Task: estimate the DFT-r2SCAN result for HoRu2SiC [Cmcm].
Answer: Ho 5d PDOS at E_F (states/eV/Ho atom) 0.39, Ru 4d PDOS at E_F (states/eV/Ru atom) 0.66, Si 3p PDOS at E_F (states/eV/Si atom) 0.16 and C 2p PDOS at E_F (states/eV/C atom) 0.14

Q: What does DFT-r2SCAN give for ordered K0.5Na0.5ReO4 [C2/m]?
A: The calculated direct band gap is 4.78 eV and the calculated fundamental gap including spin–orbit effects is 4.72 eV.

Task: estimate the DFT-r2SCAN result for K3YTa2O8 [P-3m1].
Answer: conduction-band effective mass 0.55 m_0

Q: What does r2SCAN+rVV10 give for C20H20N6O8Zn [P-1]?
A: The energy separation ΔE to the next valence band is 0.00 eV.

Q: What does DFT-r2SCAN give for La3YV4O16 [C222]?
A: The V–O nearest-neighbor distance is 1.71 Å, the Y–O nearest-neighbor distance is 2.34 Å and the La–O nearest-neighbor distance is 2.42 Å.

Task: estimate the DFT-r2SCAN result for Sr2TiRuO6 [P4/mmm].
Answer: 3d-projected electron count per Ti site in the occupied bands 2.0, occupied Ti 3d band centre relative to E_F -4.81 eV, 4d-projected electron count per Ru site in the occupied bands 5.9, occupied Ru 4d band centre relative to E_F -4.17 eV, 2p-projected electron count per O site in the occupied bands 5.0 and occupied O 2p band centre relative to E_F -4.06 eV

Q: What does DFT-r2SCAN give for LaNi2Ga3 [Cmcm]?
A: The ΔH_f is -0.6 eV per atom.

Q: What does DFT-r2SCAN give for Au8In [I4/mmm]?
A: The ρλ along the worst axis is 10.8 ×10⁻¹⁶ Ω m².